Calculated properties

formula; case; theory; remark; decimal logarithm of the per-second rate of the lowest-barrier step from two metal-bonded H to H2 at 100 °C, charge 0; decimal logarithm of the per-second rate of the lowest-barrier step from two metal-bonded H to H2 at 250 °C, charge 0; decimal logarithm of the per-second rate of the lowest-barrier step from two metal-bonded H to H2 at 400 °C, charge 0
oxygen vacancy occupied by two hydrogen atoms in low-density amorphous InGaZnO4 (4.75 g/cm³); mean value over the sites; HISS + transition-state theory with r²SCAN prefactors; "a learned potential made the glass; not checked against measurements; a larger cell would probably lower r2SCAN's barrier at some sites"; -6.5; -0.8; 2.4